- O<sub>3</sub>PbV (P4mm): Boltzmann equation in r2SCAN+U proportion of κ<sub>lat</sub> due to intermode phonon tunnelling at room temperature (Boltzmann transport, r²SCAN+U) 1.51 %, average phonon linewidth-to-frequency ratio at room temperature from the Boltzmann transport equation with r2SCAN+U 1.79 %
- alpha-Gd<sub>2</sub>Mo<sub>3</sub>O<sub>12</sub>: Boltzmann equation in r2SCAN+U proportion of κ<sub>lat</sub> due to intermode phonon tunnelling at room temperature (Boltzmann transport, r²SCAN+U) 39.71 %, average phonon linewidth-to-frequency ratio at room temperature from the Boltzmann transport equation with r2SCAN+U 4.51 %
- Mn2TiO4 (P4322): Boltzmann equation in r2SCAN+U proportion of κ<sub>lat</sub> due to intermode phonon tunnelling at room temperature (Boltzmann transport, r²SCAN+U) 9.68 %, average phonon linewidth-to-frequency ratio at room temperature from the Boltzmann transport equation with r2SCAN+U 3.10 %
- CaCrO<sub>7</sub>P<sub>2</sub> (P-1): Boltzmann equation in r2SCAN+U proportion of κ<sub>lat</sub> due to intermode phonon tunnelling at room temperature (Boltzmann transport, r²SCAN+U) 22.72 %, average phonon linewidth-to-frequency ratio at room temperature from the Boltzmann transport equation with r2SCAN+U 3.38 %
- Ruddlesden-Popper Fe<sub>2</sub>O<sub>6</sub>Sr<sub>3</sub>: Boltzmann equation in r2SCAN+U proportion of κ<sub>lat</sub> due to intermode phonon tunnelling at room temperature (Boltzmann transport, r²SCAN+U) 8.33 %, average phonon linewidth-to-frequency ratio at room temperature from the Boltzmann transport equation with r2SCAN+U 2.75 %
- LiNbO3-type MnO<sub>3</sub>Ti: Boltzmann equation in r2SCAN+U proportion of κ<sub>lat</sub> due to intermode phonon tunnelling at room temperature (Boltzmann transport, r²SCAN+U) 7.39 %, average phonon linewidth-to-frequency ratio at room temperature from the Boltzmann transport equation with r2SCAN+U 2.31 %
- CuO<sub>3</sub>Ta (C2/m): Boltzmann equation in r2SCAN+U proportion of κ<sub>lat</sub> due to intermode phonon tunnelling at room temperature (Boltzmann transport, r²SCAN+U) 10.38 %, ratio of κ<sub>ph</sub> along the most conductive direction to that along the least conductive (300 K, Boltzmann equation, r²SCAN+U) 2.82, lattice thermal conductivity along the least conductive direction at room temperature (BTE, r2SCAN+U) 1.81 W/m-K, average phonon linewidth-to-frequency ratio at room temperature from the Boltzmann transport equation with r2SCAN+U 2.95 %, orientation-averaged phonon thermal conductivity at room temperature from r²SCAN+U Boltzmann transport calculations 3.10 W/m-K
- Mg<sub>4</sub>O<sub>5</sub>V (I4/m): Boltzmann equation in r2SCAN+U proportion of κ<sub>lat</sub> due to intermode phonon tunnelling at room temperature (Boltzmann transport, r²SCAN+U) 1.62 %, average phonon linewidth-to-frequency ratio at room temperature from the Boltzmann transport equation with r2SCAN+U 0.67 %
- Cr<sub>2</sub>GeO<sub>8</sub>Te (Cmmm): Boltzmann equation in r2SCAN+U proportion of κ<sub>lat</sub> due to intermode phonon tunnelling at room temperature (Boltzmann transport, r²SCAN+U) 1.00 %, average phonon linewidth-to-frequency ratio at room temperature from the Boltzmann transport equation with r2SCAN+U 0.70 %
- MoO<sub>6</sub>Zr<sub>2</sub> (P-1): Boltzmann equation in r2SCAN+U proportion of κ<sub>lat</sub> due to intermode phonon tunnelling at room temperature (Boltzmann transport, r²SCAN+U) 2.27 %, average phonon linewidth-to-frequency ratio at room temperature from the Boltzmann transport equation with r2SCAN+U 1.38 %
- O<sub>2</sub>V(M1) (P2<sub>1</sub>/c): Boltzmann equation in r2SCAN+U proportion of κ<sub>lat</sub> due to intermode phonon tunnelling at room temperature (Boltzmann transport, r²SCAN+U) 19.00 %, mode-averaged phonon linewidth normalized by frequency at room temperature in r2SCAN with a Hubbard U correction 4.3 %
- monoclinic NaNiO<sub>2</sub>: Boltzmann equation in r2SCAN+U proportion of κ<sub>lat</sub> due to intermode phonon tunnelling at room temperature (Boltzmann transport, r²SCAN+U) 1.23 %, mode-averaged phonon linewidth normalized by frequency at room temperature in r2SCAN with a Hubbard U correction 1.6 %
- Mo2Si4O7(PO4)4 (P-1): Boltzmann equation in r2SCAN+U proportion of κ<sub>lat</sub> due to intermode phonon tunnelling at room temperature (Boltzmann transport, r²SCAN+U) 40.12 %, average phonon linewidth-to-frequency ratio at room temperature from the Boltzmann transport equation with r2SCAN+U 4.79 %
- Cu<sub>3</sub>Ge<sub>5</sub>K<sub>2</sub>O<sub>14</sub> (P-1): Boltzmann equation in r2SCAN+U proportion of κ<sub>lat</sub> due to intermode phonon tunnelling at room temperature (Boltzmann transport, r²SCAN+U) 21.00 %, average phonon linewidth-to-frequency ratio at room temperature from the Boltzmann transport equation with r2SCAN+U 3.50 %
- CuMnO<sub>6</sub>Sr<sub>3</sub> (C2/c): Boltzmann equation in r2SCAN+U proportion of κ<sub>lat</sub> due to intermode phonon tunnelling at room temperature (Boltzmann transport, r²SCAN+U) 7.39 %, average phonon linewidth-to-frequency ratio at room temperature from the Boltzmann transport equation with r2SCAN+U 1.81 %
- NiGeO3 (R3c): Boltzmann equation in r2SCAN+U proportion of κ<sub>lat</sub> due to intermode phonon tunnelling at room temperature (Boltzmann transport, r²SCAN+U) 2.20 %, average phonon linewidth-to-frequency ratio at room temperature from the Boltzmann transport equation with r2SCAN+U 1.33 %